Calculated properties

[ωB97X-D3(BJ)] the gas-phase oxidative addition Rh(MeCp) + CH3CH2I → Rh(C2H5)(MeCp)I: Rh Hirshfeld charge (first reactant) = 0.23 e, length of the reacting C–I bond in the second reactant = 2.13 angstrom, MBO of the reacting C–I bond in reactant 2 = 1.03, q_Hirshfeld(C) at the reaction site in reactant 2 = -0.08 e